Cs3RbPd2Te4 in C2, #5 (at p = 4 GPa) was studied in revPBE0, where its calculated minimum vertical band gap equals 2.128 eV. CrIr5 in P-62m, #189 was studied in HSE06, where its calculated E_gap equals 0.0 eV. Within r2SCAN, CsIO3 in R3m is found to have an ε(0) of 6. Within PBEsol, ZnPb2HgS4 in P-42m, #111 (remark: without LO-TO splitting) is found to have a highest-frequency Γ mode without LO–TO splitting of 282 cm^-1. Within PET-OMat-S (machine-learned potential), Pd8Si3Ge in I4mm, #107 is found to have an incompressibility of 157 GPa. Within HSE06, SrLa2O2F4 in I4/mmm, #139 (remark: without LO-TO splitting) is found to have a highest-frequency Γ mode without LO–TO splitting of 572 cm^-1. Within AM05, Ta2Pt3 in I4/mmm, #139 is found to have a density of states N(E) averaged over approximately E_F ± 0.2 eV of 0.553 states/eV per atom. Within PBEsol, Mg2Cd2HgTe5 in R3m, #160 ((0001)-plane biaxial strain: -3.6%) is found to have an elastic strain energy of 19.61 meV atom⁻¹ and a ⟨σ_∥⟩ (tension positive) of -2.620 GPa. Within HSE03, CuAl2 in P2/m is found to have a density of states N(E) averaged over approximately E_F ± 0.2 eV of 0.271 states/eV per atom. Zr4In in I4/m, #87 was studied in MACE-MPA-0 (machine-learned potential), where its cell volume per atom equals 22 A^3/atom. FrLuSe2 in P63/mmc, #194 was studied in HLE16, where its calculated E_gap equals 3.1 eV. Within r2SCAN, BaLaAgS3 in Cmcm (+3% uniaxial strain along [001], other dimensions held) (remark: without LO-TO splitting) is found to have a highest-frequency Γ mode without LO–TO splitting of 261 cm^-1. pirquitasite (Ag2ZnSnS4) in I-4, #82 (at p = 2 GPa) was studied in PBEsol (remark: without LO-TO splitting), where its highest-frequency Γ mode without LO–TO splitting equals 345 cm^-1. MoW3N4 in Amm2 was studied in PET-OMAD-S (machine-learned potential), where its cell volume per atom equals 10 A^3/atom. inverse Heusler Mn2FeAl in F-43m, #216 was studied in HSE12, where its density of states N(E) averaged over approximately E_F ± 0.2 eV equals 0.303 states/eV per atom, its spin polarization near the Fermi level equals -35.25 % and its maximum local spin moment equals 4.398 μ_B. Pt2CuAl3 in P-3m1, #164 was studied in PBEsol (remark: without LO-TO splitting), where its highest-frequency Γ mode without LO–TO splitting equals 303 cm^-1.